Calculations on Al4CO4 (space group Cmc21) (+2% biaxial strain in the (001) plane, other dimensions held) with DFT (r2SCAN) yield an electron effective mass of 0.38 m_e. Calculations on Ga$_6$AlPSb$_6$ (space group Imm2) with DFT (PBEsol) (remark: doubtful: the gap is so narrow that the bands may be inverted) yield an electron effective mass of 0.03 m_e. Calculations on Ge$_4$RuP$_4$ (space group P1) with DFT (r2SCAN) (remark: doubtful) yield an electron effective mass of 0.25 m_e. Calculations on K2Se5 (space group C2/m) (at 4 GPa) with MGGAC yield an electron effective mass of 0.36 m_e. With r²SCAN+D3(BJ), we obtain for C$_2$H$_6$Hg (space group P2$_1$/c) an electron effective mass of 0.84 m_e. Calculations on Li$_{12}$As$_2$BiP (space group Imm2) (-1.2% uniaxial deformation along [010]) with AK13 yield an electron effective mass of 0.37 m_e. With PBEsol+D3, we obtain for CsNa$_2$Bi (space group Fm$\bar{3}$m) (cell parameters taken from CsNa$_2$Sb) an electron effective mass of 0.04 m_e. With DFT-LDA, we obtain for C$_7$H$_3$IN$_4$ (space group P2$_1$) (at 4.5 gigapascals) (remark: doubtful) an electron effective mass of 2.88 m_e. With SOGGA11, we obtain for wurtzite ZnSe an electron effective mass of 0.14 m_e. Measurements on ZnSe (F-43m) find an electron mass of 0.14 m_e (298 K). With DFT-LDA, we obtain for SnHg2ZnTe4 (space group R3m) an electron effective mass of 0.11 m_e. Calculations on Cd$_5$S$_2$SeTe$_2$ (space group Cm) with DFT (r2SCAN) yield an electron effective mass of 0.11 m_e. Calculations on SnSSe (space group P6$_3$mc) with DFT (r2SCAN) yield an electron effective mass of 0.34 m_e. Calculations on C$_{13}$H$_{12}$Cl$_2$N$_2$OZn (space group P$\bar{1}$) with rVV10 (remark: doubtful: the cell isn't fully relaxed) yield an electron effective mass of 6.12 m_e. With DFT (PBEsol), we obtain for TiRuAl2 (space group F-43m) (+2.25% biaxial strain in the (111) plane) (remark: doubtful: the gap is so narrow that the bands may be inverted) an electron effective mass of 0.36 m_e. Calculations on Cs$_2$PdHg$_2$Cl$_8$ (space group C2/m) with M06-SX yield an electron effective mass of 1.65 m_e. With r²SCAN+rVV10, we obtain for C$_{14}$H$_8$Se$_2$ (space group P2$_1$/c) an electron effective mass of 2.14 m_e. With TPSS, we obtain for Sr2BiTaO6 (space group Fm-3m) (on the lattice of Ba2BiTaO6) an electron effective mass of 0.55 m_e. Calculations on ZnS (space group P63mc) (at 2.5 GPa) with DFT (PBEsol) yield an electron effective mass of 0.17 m_e. Measurements on ZnS (phase not stated) at ambient pressure find an electron mass of 0.27 m_e (300 K, zincblende and wurtzite not distinguished). With DFT (PBEsol), we obtain for RbTaCl$_6$ (space group R$\bar{3}$m) an electron effective mass of 1.74 m_e. Calculations on WTeO$_6$ (space group Cmmm) (under biaxial strain of +1.6% in the (100) plane, other dimensions fixed) with DFT (PBEsol) yield an electron effective mass of 0.37 m_e. Calculations on Mg3Cd2HgTe6 (space group Cm) with GLLB-SC yield an electron effective mass of 0.14 m_e. With OFR2, we obtain for BaHfSn2O6 (space group P4mm) an electron effective mass of 0.54 m_e. With r²SCAN+D3(BJ), we obtain for C$_5$H$_{13}$Cl$_3$N$_2$Cd (space group P2$_1$) an electron effective mass of 1.27 m_e. With DFT-LDA, we obtain for HfZr$_2$PtSe$_8$ (space group P2/m) (remark: doubtful: the gap is so narrow that the bands may be inverted) an electron effective mass of 0.49 m_e.